{"formula": "CH₂C(OH)CHCO(ads) on Ru(0001)", "xc": "detailed balance with unit sticking on RPBE//rev-vdW-DF2", "remark": "the same calculation in rev-vdW-DF2 missed its lab check on binding energies", "log10 of the desorption rate constant in s⁻¹ (200 °C)": 1.8, "log10 of the desorption rate constant in s⁻¹ (300 °C)": 4.9, "log10 of the desorption rate constant in s⁻¹ (400 °C)": 7.1}
{"formula": "HCN–ScSi(010) adsorption system (scandium/silicon surface termination, Miller indices in the c < a < b setting)", "xc": "detailed balance with unit sticking on RPBE//rev-vdW-DF2", "remark": "the same calculation in rev-vdW-DF2 missed its lab check on binding energies", "log10 of the desorption rate constant in s⁻¹ (200 °C)": 3.1, "log10 of the desorption rate constant in s⁻¹ (300 °C)": 5.4, "log10 of the desorption rate constant in s⁻¹ (400 °C)": 7.0}
{"formula": "CH₃NCH₂ on Si/Ti-terminated Ti₅Si₃(0001)", "xc": "detailed balance with unit sticking on optB88-vdW//rev-vdW-DF2", "remark": "the same calculation in rev-vdW-DF2 missed its lab check on binding energies; the program warned about an electronic state", "log10 of the desorption rate constant in s⁻¹ (200 °C)": -11.2, "log10 of the desorption rate constant in s⁻¹ (300 °C)": -6.1, "log10 of the desorption rate constant in s⁻¹ (400 °C)": -2.6}
{"formula": "MoO₂Br₂(ads) on hex. MoSi₂(101̄1) (Si-term.)", "xc": "detailed balance with unit sticking on optB88-vdW//rev-vdW-DF2", "remark": "the same calculation in rev-vdW-DF2 missed its lab check on binding energies", "log10 of the desorption rate constant in s⁻¹ (200 °C)": -17.2, "log10 of the desorption rate constant in s⁻¹ (300 °C)": -11.0, "log10 of the desorption rate constant in s⁻¹ (400 °C)": -6.7}
{"formula": "CH₃CHCHC(CH₃)O(ads) on Mo(110)", "xc": "detailed balance with unit sticking on optB88-vdW//rev-vdW-DF2", "remark": "the same calculation in rev-vdW-DF2 missed its lab check on binding energies", "log10 of the desorption rate constant in s⁻¹ (200 °C)": -12.3, "log10 of the desorption rate constant in s⁻¹ (300 °C)": -6.7, "log10 of the desorption rate constant in s⁻¹ (400 °C)": -2.8}
{"formula": "CH₃NH₂(ads) on Co(0001)", "xc": "detailed balance with unit sticking on rev-vdW-DF2", "remark": "this method missed its lab check on binding energies", "log10 of the desorption rate constant in s⁻¹ (200 °C)": 6.1, "log10 of the desorption rate constant in s⁻¹ (300 °C)": 7.9, "log10 of the desorption rate constant in s⁻¹ (400 °C)": 9.1}
{"formula": "N₂ on Co/Si-terminated CoSi₂(110)", "xc": "detailed balance with unit sticking on optB88-vdW//rev-vdW-DF2", "remark": "the same calculation in rev-vdW-DF2 missed its lab check on binding energies", "log10 of the desorption rate constant in s⁻¹ (200 °C)": 8.8, "log10 of the desorption rate constant in s⁻¹ (300 °C)": 9.9, "log10 of the desorption rate constant in s⁻¹ (400 °C)": 10.6}
{"formula": "Si₃H₈ adsorbed on Si-terminated IrSi(011) (axes b < a < c)", "xc": "detailed balance with unit sticking on optB88-vdW//rev-vdW-DF2", "remark": "the same calculation in rev-vdW-DF2 missed its lab check on binding energies; some starts fell apart, so it may be short-lived", "log10 of the desorption rate constant in s⁻¹ (200 °C)": 10.4, "log10 of the desorption rate constant in s⁻¹ (300 °C)": 11.5, "log10 of the desorption rate constant in s⁻¹ (400 °C)": 12.2}
{"formula": "AlH₂Cl(ads) on W(110)", "xc": "detailed balance with unit sticking on optB88-vdW//rev-vdW-DF2", "remark": "the same calculation in rev-vdW-DF2 missed its lab check on binding energies; some starts fell apart, so it may be short-lived", "log10 of the desorption rate constant in s⁻¹ (200 °C)": -17.3, "log10 of the desorption rate constant in s⁻¹ (300 °C)": -11.4, "log10 of the desorption rate constant in s⁻¹ (400 °C)": -7.3}
{"formula": "BH₂F(ads) on Rh(211)", "xc": "detailed balance with unit sticking on RPBE//rev-vdW-DF2", "remark": "the same calculation in rev-vdW-DF2 missed its lab check on binding energies; some starts fell apart, so it may be short-lived", "log10 of the desorption rate constant in s⁻¹ (200 °C)": -0.5, "log10 of the desorption rate constant in s⁻¹ (300 °C)": 2.4, "log10 of the desorption rate constant in s⁻¹ (400 °C)": 4.4}
{"formula": "CO2 adsorbed on Al-terminated RuAl(100)", "xc": "detailed balance with unit sticking on RPBE//rev-vdW-DF2", "remark": "the same calculation in rev-vdW-DF2 missed its lab check on binding energies", "log10 of the desorption rate constant in s⁻¹ (200 °C)": 7.5, "log10 of the desorption rate constant in s⁻¹ (300 °C)": 9.1, "log10 of the desorption rate constant in s⁻¹ (400 °C)": 10.2}
{"formula": "adsorbed SiF₃I on Si-terminated TaSi₂(101̄2)", "xc": "detailed balance with unit sticking on rev-vdW-DF2", "remark": "this method missed its lab check on binding energies", "log10 of the desorption rate constant in s⁻¹ (200 °C)": 13.1, "log10 of the desorption rate constant in s⁻¹ (300 °C)": 13.6, "log10 of the desorption rate constant in s⁻¹ (400 °C)": 13.8}
{"formula": "adsorbed Al(C₂H₅)Br₂ on Al-terminated Al₃Ti(110)", "xc": "detailed balance with unit sticking on rev-vdW-DF2", "remark": "this method missed its lab check on binding energies; some starts fell apart, so it may be short-lived", "log10 of the desorption rate constant in s⁻¹ (200 °C)": -2.1, "log10 of the desorption rate constant in s⁻¹ (300 °C)": 1.3, "log10 of the desorption rate constant in s⁻¹ (400 °C)": 3.7}
{"formula": "H2 adsorbed on Si-terminated C54-TiSi2(111)", "xc": "detailed balance with unit sticking on rev-vdW-DF2", "remark": "this method missed its lab check on binding energies", "log10 of the desorption rate constant in s⁻¹ (200 °C)": 11.3, "log10 of the desorption rate constant in s⁻¹ (300 °C)": 11.2, "log10 of the desorption rate constant in s⁻¹ (400 °C)": 11.2}
{"formula": "HCHO adsorbate on a Ni/Si-terminated NiSi(010) slab (bulk axes b < a < c)", "xc": "detailed balance with unit sticking on r2SCAN+rVV10//rev-vdW-DF2", "remark": "the same calculation in rev-vdW-DF2 missed its lab check on binding energies", "log10 of the desorption rate constant in s⁻¹ (200 °C)": -11.2, "log10 of the desorption rate constant in s⁻¹ (300 °C)": -6.3, "log10 of the desorption rate constant in s⁻¹ (400 °C)": -2.8}
{"formula": "adsorbed SiBr₄ on Si-terminated Mo₅Si₃(110)", "xc": "detailed balance with unit sticking on rev-vdW-DF2", "remark": "this method missed its lab check on binding energies", "log10 of the desorption rate constant in s⁻¹ (200 °C)": 11.9, "log10 of the desorption rate constant in s⁻¹ (300 °C)": 12.6, "log10 of the desorption rate constant in s⁻¹ (400 °C)": 13.1}
{"formula": "C6H6 adsorbed on Ir(211)", "xc": "detailed balance with unit sticking on RPBE//rev-vdW-DF2", "remark": "the same calculation in rev-vdW-DF2 missed its lab check on binding energies", "log10 of the desorption rate constant in s⁻¹ (200 °C)": 6.1, "log10 of the desorption rate constant in s⁻¹ (300 °C)": 8.1, "log10 of the desorption rate constant in s⁻¹ (400 °C)": 9.5}
{"formula": "cyclo[CH(SiI3)CHCHCHCH] adsorbed on Ni-terminated δ-Ni2Si(100) (axes b < a < c)", "xc": "detailed balance with unit sticking on r2SCAN+rVV10//rev-vdW-DF2", "remark": "the same calculation in rev-vdW-DF2 missed its lab check on binding energies", "log10 of the desorption rate constant in s⁻¹ (200 °C)": -11.3, "log10 of the desorption rate constant in s⁻¹ (300 °C)": -5.9, "log10 of the desorption rate constant in s⁻¹ (400 °C)": -2.2}
{"formula": "adsorbed SiBr₃CH₃ on Si-terminated Mo₃Si(110)", "xc": "detailed balance with unit sticking on r2SCAN+rVV10//rev-vdW-DF2", "remark": "the same calculation in rev-vdW-DF2 missed its lab check on binding energies; an adsorbed state has a lower form, perhaps behind a barrier", "log10 of the desorption rate constant in s⁻¹ (200 °C)": 10.1, "log10 of the desorption rate constant in s⁻¹ (300 °C)": 11.2, "log10 of the desorption rate constant in s⁻¹ (400 °C)": 11.9}
{"formula": "CH2CCH2 adsorbed on Mo/N-terminated β-Mo2N(001)", "xc": "detailed balance with unit sticking on r2SCAN+rVV10//rev-vdW-DF2", "remark": "the same calculation in rev-vdW-DF2 missed its lab check on binding energies", "log10 of the desorption rate constant in s⁻¹ (200 °C)": -16.4, "log10 of the desorption rate constant in s⁻¹ (300 °C)": -10.4, "log10 of the desorption rate constant in s⁻¹ (400 °C)": -6.2}
{"formula": "Zn(C2H5)(dmap) adsorbed on Cu(111)", "case": "dmap: 1-dimethylamino-2-propoxide", "xc": "detailed balance with unit sticking on optB88-vdW//rev-vdW-DF2", "remark": "the same calculation in rev-vdW-DF2 missed its lab check on binding energies", "log10 of the desorption rate constant in s⁻¹ (200 °C)": 0.5, "log10 of the desorption rate constant in s⁻¹ (300 °C)": 3.5, "log10 of the desorption rate constant in s⁻¹ (400 °C)": 5.6}
{"formula": "C(CHCH₃)CHCHCHCH ring adsorbed on Al/Ir-terminated IrAl(110)", "xc": "detailed balance with unit sticking on optB88-vdW//rev-vdW-DF2", "remark": "the same calculation in rev-vdW-DF2 missed its lab check on binding energies", "log10 of the desorption rate constant in s⁻¹ (200 °C)": -4.1, "log10 of the desorption rate constant in s⁻¹ (300 °C)": -0.2, "log10 of the desorption rate constant in s⁻¹ (400 °C)": 2.6}
{"formula": "Al(CH₃)BrCl on the γ-TiAl(110) surface terminated by Al", "xc": "detailed balance with unit sticking on r2SCAN+rVV10//rev-vdW-DF2", "remark": "the same calculation in rev-vdW-DF2 missed its lab check on binding energies; the slab's lower magnetic state isn't used", "log10 of the desorption rate constant in s⁻¹ (200 °C)": -2.1, "log10 of the desorption rate constant in s⁻¹ (300 °C)": 1.3, "log10 of the desorption rate constant in s⁻¹ (400 °C)": 3.6}
{"formula": "adsorbed CO₂ on Al-terminated Al₃Ta(110)", "xc": "detailed balance with unit sticking on rev-vdW-DF2", "remark": "this method missed its lab check on binding energies", "log10 of the desorption rate constant in s⁻¹ (200 °C)": 6.2, "log10 of the desorption rate constant in s⁻¹ (300 °C)": 8.0, "log10 of the desorption rate constant in s⁻¹ (400 °C)": 9.2}
{"formula": "Si-terminated TiSi(210) slab with CH₂NH adsorbed (bulk axes b < c < a)", "xc": "detailed balance with unit sticking on r2SCAN+rVV10//rev-vdW-DF2", "remark": "the same calculation in rev-vdW-DF2 missed its lab check on binding energies", "log10 of the desorption rate constant in s⁻¹ (200 °C)": -0.2, "log10 of the desorption rate constant in s⁻¹ (300 °C)": 2.9, "log10 of the desorption rate constant in s⁻¹ (400 °C)": 5.1}
{"formula": "adsorbed NiCl₂ on Si-terminated NiSi₂(111)", "xc": "detailed balance with unit sticking on optB88-vdW//rev-vdW-DF2", "remark": "the same calculation in rev-vdW-DF2 missed its lab check on binding energies", "log10 of the desorption rate constant in s⁻¹ (200 °C)": -16.7, "log10 of the desorption rate constant in s⁻¹ (300 °C)": -11.0, "log10 of the desorption rate constant in s⁻¹ (400 °C)": -6.9}